alpha-cristobalite SiO2 (101) surface carrying 4.9 × 10¹⁴ single silanols/cm², band of the antisymmetric Hf-N stretch of N bonded to two C and Hf (mixed with the rock of CH3 bonded to N; symmetric N-C stretch of CH3 bonded to N; one mode per cell) at the reacting site after the step Mg-O-H* + Hf(NMe2)4 → Mg-O-Hf(NMe2)3* + HNMe2 (earlier: MgCp2 binds at O-H and loses Cp as CpH, then H2O replaces the grafted group's Cp with OH, releasing CpH), 1.6 nm² supercell by DFT-PBEsol (remark: not checked against measurements; the product may have lower forms; rough, from few k-points) => in-plane infrared intensity Ix + Iy per cell 49 km/mol